Simulation summary

BAl3P3As (Pm) by r2SCAN → directional harmonic mean hole mass ⟨1/mh*⟩⁻¹ 0.372 mₑ
WMo2S4Te2 (Cm, #8) by AK13 → directional harmonic mean hole mass ⟨1/mh*⟩⁻¹ 1.056 mₑ
In2SnO5 (Cmcm, #63) by PBEsol → directional harmonic mean hole mass ⟨1/mh*⟩⁻¹ 1.133 mₑ, Hill shear modulus 50.50 GPa, isotropic Young's modulus in the Voigt–Reuss–Hill (VRH) scheme 136.2 GPa, Voigt-Reuss-Hill Poisson ratio ν_VRH 0.349, longitudinal wave speed cL in a polycrystal 5.897 km/s
TlIn4I5 (Immm, #71) by HSE06 (remark: doubtful) → directional harmonic mean hole mass ⟨1/mh*⟩⁻¹ 0.312 mₑ
Cu2CdSiSeTe3 (Cm, #8) by BLYP → directional harmonic mean hole mass ⟨1/mh*⟩⁻¹ 0.140 mₑ
ZnSbInS4 (Imma) by r2SCAN (remark: doubtful) → directional harmonic mean hole mass ⟨1/mh*⟩⁻¹ 0.765 mₑ
AlGeO3 (P-31m, #162) by r2SCAN → directional harmonic mean hole mass ⟨1/mh*⟩⁻¹ 0.688 mₑ
PbHg2MgTe2S2 (C2) by r2SCAN (remark: doubtful) → directional harmonic mean hole mass ⟨1/mh*⟩⁻¹ 1.964 mₑ
barium thioaluminate (I422, #97) by optB88-vdW → directional harmonic mean hole mass ⟨1/mh*⟩⁻¹ 1.674 mₑ, Hill shear modulus 21.29 GPa, isotropic Young's modulus in the Voigt–Reuss–Hill (VRH) scheme 53.49 GPa, elastic stiffness c11 59.98 GPa, elastic stiffness c12 19.74 GPa
Na2Cu2ZrO4 (C2/m, #12) by PBEsol (remark: doubtful) → directional harmonic mean hole mass ⟨1/mh*⟩⁻¹ 2.443 mₑ
Y2ScInN4 (Pmmm) by PBEsol → directional harmonic mean hole mass ⟨1/mh*⟩⁻¹ 0.417 mₑ, Hill shear modulus 119.4 GPa, isotropic Young's modulus in the Voigt–Reuss–Hill (VRH) scheme 292.5 GPa, Voigt-Reuss-Hill Poisson ratio ν_VRH 0.224, longitudinal wave speed cL in a polycrystal 7.360 km/s
BaSrAu2Si4P6 (Pm, #6) by PBEsol → directional harmonic mean hole mass ⟨1/mh*⟩⁻¹ 0.409 mₑ, Hill shear modulus 21.60 GPa, isotropic Young's modulus in the Voigt–Reuss–Hill (VRH) scheme 55.55 GPa, ω_max(Γ) of the simulation cell 497.6 cm^-1, energy of mixing ΔE_mix (reference states: BaAuSi2P3 and SrAuSi2P3, both in space group P21/m) 1.949 meV per atom, Voigt-Reuss-Hill Poisson ratio ν_VRH 0.286
Zr3Si4C7 (R3m) by PBEsol → directional harmonic mean hole mass ⟨1/mh*⟩⁻¹ 1.514 mₑ
K4Rb2Au4BrCl (I-4m2, #119) by mBEEF → directional harmonic mean hole mass ⟨1/mh*⟩⁻¹ 0.357 mₑ, energy of mixing ΔE_mix (reference states: Rb6Au4BrCl and K6Au4BrCl, both in space group I4/mmm) 2.753 meV per atom
Sc3Y2GaN6 (P3m1, #156) by r2SCAN → directional harmonic mean hole mass ⟨1/mh*⟩⁻¹ 0.378 mₑ
InGaBAs3 (Imm2, #44) by r2SCAN (remark: doubtful: the gap is so narrow that the bands may be inverted) → directional harmonic mean hole mass ⟨1/mh*⟩⁻¹ 0.095 mₑ